{"formula": "Ca3Fe2O5Cl2", "sg": "Imm2", "xc": "r²SCAN+U", "maximum local moment m_max [μ_B]": 3.78, "μ0M [T]": 0.00, "energy change from FM to the most stable non-FM ordering [meV per magnetic atom]": -309}
{"formula": "Mg5Tl3Tm", "sg": "Fmm2, no. 42", "xc": "r2SCAN", "remark": "4f moments left out", "total magnetic moment per atom [Bohr magnetons per atom]": 0.0}
{"formula": "ZnC2O4", "sg": "P21/c", "xc": "HSE06", "theoretical Eg (direct) [eV]": 5.19}
{"formula": "CoMoP", "sg": "Pnma, no. 62", "xc": "PBE", "E_form [eV per atom]": -0.6}
{"formula": "Cu3F8K4", "sg": "I4/mmm, no. 139", "xc": "r2SCAN", "E_form [eV per atom]": -2.3}
{"formula": "MnFe3Co", "sg": "P4/mmm", "xc": "r2SCAN", "mean atomic volume [Å³ per atom]": 12}
{"formula": "NiPt6Sc", "sg": "Fm-3m, no. 225", "xc": "r2SCAN", "mean atomic volume [Å³ per atom]": 15}
{"formula": "Al6Hf4Mg3", "sg": "P6/mmm, no. 191", "xc": "r2SCAN", "E_form [eV per atom]": -0.2}